Simulation summary

KCuCl2 (space group I4/mcm)
functional: PBEsol, harmonic
PBEsol frequency of the lowest zone-center optical mode (imaginary given as negative): -21 cm^-1
PBEsol wavenumber of the highest mode at q = 0 with no LO-TO correction: 403 cm^-1
lowest cell-doubling zone-boundary phonon frequency from PBEsol (imaginary frequencies given as negative): -16 cm^-1
PBEsol minimum phonon frequency ω_min (negative if imaginary, otherwise set to 0): -21 cm^-1
maximum phonon frequency (PBEsol): 409 cm^-1

CH2N2 (space group Fdd2)
functional: PBEsol, harmonic
PBEsol frequency of the lowest zone-center optical mode (imaginary given as negative): 357 cm^-1
PBEsol wavenumber of the highest mode at q = 0 with no LO-TO correction: 3226 cm^-1
lowest cell-doubling zone-boundary phonon frequency from PBEsol (imaginary frequencies given as negative): 197 cm^-1
PBEsol minimum phonon frequency ω_min (negative if imaginary, otherwise set to 0): 0 cm^-1
maximum phonon frequency (PBEsol): 3273 cm^-1
centroid of the PBEsol phonon density of states: 1164 cm^-1

hexagonal Sc2PbTe (space group P-6m2)
functional: PBEsol, harmonic
PBEsol frequency of the lowest zone-center optical mode (imaginary given as negative): 87 cm^-1
PBEsol wavenumber of the highest mode at q = 0 with no LO-TO correction: 229 cm^-1
lowest cell-doubling zone-boundary phonon frequency from PBEsol (imaginary frequencies given as negative): 52 cm^-1
PBEsol minimum phonon frequency ω_min (negative if imaginary, otherwise set to 0): 0 cm^-1
maximum phonon frequency (PBEsol): 229 cm^-1
centroid of the PBEsol phonon density of states: 135 cm^-1

Lu2ScIr3 (space group P-3m1)
functional: PBEsol, harmonic
PBEsol frequency of the lowest zone-center optical mode (imaginary given as negative): 102 cm^-1
PBEsol wavenumber of the highest mode at q = 0 with no LO-TO correction: 230 cm^-1
lowest cell-doubling zone-boundary phonon frequency from PBEsol (imaginary frequencies given as negative): 53 cm^-1
PBEsol minimum phonon frequency ω_min (negative if imaginary, otherwise set to 0): 0 cm^-1
maximum phonon frequency (PBEsol): 257 cm^-1
centroid of the PBEsol phonon density of states: 134 cm^-1

orthorhombic TiVSi4 (space group F222)
functional: PBEsol, harmonic
PBEsol frequency of the lowest zone-center optical mode (imaginary given as negative): 188 cm^-1
PBEsol wavenumber of the highest mode at q = 0 with no LO-TO correction: 470 cm^-1
lowest cell-doubling zone-boundary phonon frequency from PBEsol (imaginary frequencies given as negative): 123 cm^-1
PBEsol minimum phonon frequency ω_min (negative if imaginary, otherwise set to 0): 0 cm^-1
maximum phonon frequency (PBEsol): 470 cm^-1
centroid of the PBEsol phonon density of states: 296 cm^-1

tetragonal TaSiSb (space group P4/nmm), element: Sb
functional: PBEsol, harmonic
PBEsol frequency of the lowest zone-center optical mode (imaginary given as negative): 89 cm^-1
PBEsol wavenumber of the highest mode at q = 0 with no LO-TO correction: 367 cm^-1
lowest cell-doubling zone-boundary phonon frequency from PBEsol (imaginary frequencies given as negative): 62 cm^-1
PBEsol minimum phonon frequency ω_min (negative if imaginary, otherwise set to 0): 0 cm^-1
maximum phonon frequency (PBEsol): 399 cm^-1
centroid of the PBEsol phonon density of states: 206 cm^-1

cubic La7Lu (space group Fm-3m)
functional: PBEsol, harmonic
PBEsol frequency of the lowest zone-center optical mode (imaginary given as negative): 27 cm^-1
PBEsol wavenumber of the highest mode at q = 0 with no LO-TO correction: 99 cm^-1
lowest cell-doubling zone-boundary phonon frequency from PBEsol (imaginary frequencies given as negative): 36 cm^-1
PBEsol minimum phonon frequency ω_min (negative if imaginary, otherwise set to 0): 0 cm^-1
maximum phonon frequency (PBEsol): 99 cm^-1
centroid of the PBEsol phonon density of states: 62 cm^-1

epsilon-hafnium(II) hydride
functional: PBEsol, harmonic
PBEsol frequency of the lowest zone-center optical mode (imaginary given as negative): 1078 cm^-1
PBEsol wavenumber of the highest mode at q = 0 with no LO-TO correction: 1376 cm^-1
lowest cell-doubling zone-boundary phonon frequency from PBEsol (imaginary frequencies given as negative): 86 cm^-1
PBEsol minimum phonon frequency ω_min (negative if imaginary, otherwise set to 0): 0 cm^-1
maximum phonon frequency (PBEsol): 1382 cm^-1
centroid of the PBEsol phonon density of states: 860 cm^-1

cubic Zr3InC (space group Pm-3m)
functional: PBEsol, harmonic
PBEsol frequency of the lowest zone-center optical mode (imaginary given as negative): 132 cm^-1
PBEsol wavenumber of the highest mode at q = 0 with no LO-TO correction: 579 cm^-1
lowest cell-doubling zone-boundary phonon frequency from PBEsol (imaginary frequencies given as negative): -26 cm^-1
PBEsol minimum phonon frequency ω_min (negative if imaginary, otherwise set to 0): -26 cm^-1
maximum phonon frequency (PBEsol): 586 cm^-1
octahedral rotation mode frequency in PBEsol (negative values denote imaginary frequencies): 76 cm^-1

monoclinic Mg2VN3 (space group Cc)
functional: PBEsol, harmonic
PBEsol frequency of the lowest zone-center optical mode (imaginary given as negative): 155 cm^-1
PBEsol wavenumber of the highest mode at q = 0 with no LO-TO correction: 835 cm^-1
lowest cell-doubling zone-boundary phonon frequency from PBEsol (imaginary frequencies given as negative): 112 cm^-1
PBEsol minimum phonon frequency ω_min (negative if imaginary, otherwise set to 0): 0 cm^-1
maximum phonon frequency (PBEsol): 892 cm^-1
centroid of the PBEsol phonon density of states: 427 cm^-1

cubic WOs2Zn (space group Fm-3m), element: Zn
functional: PBEsol, harmonic
PBEsol frequency of the lowest zone-center optical mode (imaginary given as negative): 125 cm^-1
PBEsol wavenumber of the highest mode at q = 0 with no LO-TO correction: 210 cm^-1
lowest cell-doubling zone-boundary phonon frequency from PBEsol (imaginary frequencies given as negative): 48 cm^-1
PBEsol minimum phonon frequency ω_min (negative if imaginary, otherwise set to 0): 0 cm^-1
maximum phonon frequency (PBEsol): 237 cm^-1
centroid of the PBEsol phonon density of states: 154 cm^-1

rhombohedral CdUO4 (cadmium monouranate) (space group R-3m)
functional: PBEsol, harmonic
PBEsol frequency of the lowest zone-center optical mode (imaginary given as negative): 90 cm^-1
PBEsol wavenumber of the highest mode at q = 0 with no LO-TO correction: 643 cm^-1
lowest cell-doubling zone-boundary phonon frequency from PBEsol (imaginary frequencies given as negative): 53 cm^-1
PBEsol minimum phonon frequency ω_min (negative if imaginary, otherwise set to 0): 0 cm^-1
maximum phonon frequency (PBEsol): 692 cm^-1
centroid of the PBEsol phonon density of states: 296 cm^-1

KGa2 (space group Imma)
functional: PBEsol, harmonic
PBEsol frequency of the lowest zone-center optical mode (imaginary given as negative): 62 cm^-1
PBEsol wavenumber of the highest mode at q = 0 with no LO-TO correction: 171 cm^-1
lowest cell-doubling zone-boundary phonon frequency from PBEsol (imaginary frequencies given as negative): 36 cm^-1
PBEsol minimum phonon frequency ω_min (negative if imaginary, otherwise set to 0): 0 cm^-1
maximum phonon frequency (PBEsol): 183 cm^-1
centroid of the PBEsol phonon density of states: 114 cm^-1

tetragonal NbBe2B2 (space group I4/mmm)
functional: PBEsol, harmonic
PBEsol frequency of the lowest zone-center optical mode (imaginary given as negative): 357 cm^-1
PBEsol wavenumber of the highest mode at q = 0 with no LO-TO correction: 827 cm^-1
lowest cell-doubling zone-boundary phonon frequency from PBEsol (imaginary frequencies given as negative): 154 cm^-1
PBEsol minimum phonon frequency ω_min (negative if imaginary, otherwise set to 0): 0 cm^-1
maximum phonon frequency (PBEsol): 827 cm^-1
centroid of the PBEsol phonon density of states: 487 cm^-1

trigonal NaCaScF6 (space group P3)
functional: PBEsol, harmonic
PBEsol frequency of the lowest zone-center optical mode (imaginary given as negative): 61 cm^-1
PBEsol wavenumber of the highest mode at q = 0 with no LO-TO correction: 443 cm^-1
lowest cell-doubling zone-boundary phonon frequency from PBEsol (imaginary frequencies given as negative): 68 cm^-1
PBEsol minimum phonon frequency ω_min (negative if imaginary, otherwise set to 0): 0 cm^-1
maximum phonon frequency (PBEsol): 505 cm^-1
centroid of the PBEsol phonon density of states: 269 cm^-1

tetragonal Li4Hf16Pd17Sn17 (space group I-4), element: Sn
functional: PBEsol, harmonic
PBEsol frequency of the lowest zone-center optical mode (imaginary given as negative): 58 cm^-1
PBEsol wavenumber of the highest mode at q = 0 with no LO-TO correction: 465 cm^-1
lowest cell-doubling zone-boundary phonon frequency from PBEsol (imaginary frequencies given as negative): 31 cm^-1
PBEsol minimum phonon frequency ω_min (negative if imaginary, otherwise set to 0): 0 cm^-1
maximum phonon frequency (PBEsol): 466 cm^-1
centroid of the PBEsol phonon density of states: 156 cm^-1

cubic TaH2 (tantalum dihydride) (space group Fm-3m), element: H
functional: PBEsol, harmonic
PBEsol frequency of the lowest zone-center optical mode (imaginary given as negative): 1120 cm^-1
PBEsol wavenumber of the highest mode at q = 0 with no LO-TO correction: 1318 cm^-1
lowest cell-doubling zone-boundary phonon frequency from PBEsol (imaginary frequencies given as negative): 93 cm^-1
PBEsol minimum phonon frequency ω_min (negative if imaginary, otherwise set to 0): 0 cm^-1
maximum phonon frequency (PBEsol): 1434 cm^-1
centroid of the PBEsol phonon density of states: 890 cm^-1

cubic Ra3BaI8 (space group Pm-3m)
functional: PBEsol, harmonic
PBEsol frequency of the lowest zone-center optical mode (imaginary given as negative): 36 cm^-1
PBEsol wavenumber of the highest mode at q = 0 with no LO-TO correction: 86 cm^-1
lowest cell-doubling zone-boundary phonon frequency from PBEsol (imaginary frequencies given as negative): 20 cm^-1
PBEsol minimum phonon frequency ω_min (negative if imaginary, otherwise set to 0): 0 cm^-1
maximum phonon frequency (PBEsol): 107 cm^-1
centroid of the PBEsol phonon density of states: 62 cm^-1

hexagonal BaPdBi (space group P63/mmc)
functional: PBEsol, harmonic
PBEsol frequency of the lowest zone-center optical mode (imaginary given as negative): 42 cm^-1
PBEsol wavenumber of the highest mode at q = 0 with no LO-TO correction: 163 cm^-1
lowest cell-doubling zone-boundary phonon frequency from PBEsol (imaginary frequencies given as negative): 23 cm^-1
PBEsol minimum phonon frequency ω_min (negative if imaginary, otherwise set to 0): 0 cm^-1
maximum phonon frequency (PBEsol): 163 cm^-1
centroid of the PBEsol phonon density of states: 82 cm^-1

tetragonal CaNiN (calcium nickel nitride) (space group P4/mmm)
functional: PBEsol, harmonic
PBEsol frequency of the lowest zone-center optical mode (imaginary given as negative): 168 cm^-1
PBEsol wavenumber of the highest mode at q = 0 with no LO-TO correction: 890 cm^-1
lowest cell-doubling zone-boundary phonon frequency from PBEsol (imaginary frequencies given as negative): 104 cm^-1
PBEsol minimum phonon frequency ω_min (negative if imaginary, otherwise set to 0): 0 cm^-1
maximum phonon frequency (PBEsol): 911 cm^-1
centroid of the PBEsol phonon density of states: 317 cm^-1

orthorhombic BaCu4Se3 (space group Cmcm), element: Cu
functional: PBEsol, harmonic
PBEsol frequency of the lowest zone-center optical mode (imaginary given as negative): 35 cm^-1
PBEsol wavenumber of the highest mode at q = 0 with no LO-TO correction: 285 cm^-1
lowest cell-doubling zone-boundary phonon frequency from PBEsol (imaginary frequencies given as negative): -8 cm^-1
maximum phonon frequency (PBEsol): 291 cm^-1

hexagonal ZrBeB (space group P63/mmc)
functional: PBEsol, harmonic
PBEsol frequency of the lowest zone-center optical mode (imaginary given as negative): 198 cm^-1
PBEsol wavenumber of the highest mode at q = 0 with no LO-TO correction: 710 cm^-1
lowest cell-doubling zone-boundary phonon frequency from PBEsol (imaginary frequencies given as negative): 131 cm^-1
PBEsol minimum phonon frequency ω_min (negative if imaginary, otherwise set to 0): 0 cm^-1
maximum phonon frequency (PBEsol): 710 cm^-1
centroid of the PBEsol phonon density of states: 416 cm^-1

tetragonal CoF2 (cobaltous fluoride) (space group P42/mnm)
functional: PBEsol, harmonic
PBEsol frequency of the lowest zone-center optical mode (imaginary given as negative): 71 cm^-1
PBEsol wavenumber of the highest mode at q = 0 with no LO-TO correction: 453 cm^-1
lowest cell-doubling zone-boundary phonon frequency from PBEsol (imaginary frequencies given as negative): 68 cm^-1
PBEsol minimum phonon frequency ω_min (negative if imaginary, otherwise set to 0): 0 cm^-1
maximum phonon frequency (PBEsol): 456 cm^-1
centroid of the PBEsol phonon density of states: 253 cm^-1

hexagonal Dy2NiAs2 (space group P63/mmc), element: Ni
functional: PBEsol, harmonic
PBEsol frequency of the lowest zone-center optical mode (imaginary given as negative): -14 cm^-1
PBEsol wavenumber of the highest mode at q = 0 with no LO-TO correction: 264 cm^-1
lowest cell-doubling zone-boundary phonon frequency from PBEsol (imaginary frequencies given as negative): 14 cm^-1
maximum phonon frequency (PBEsol): 278 cm^-1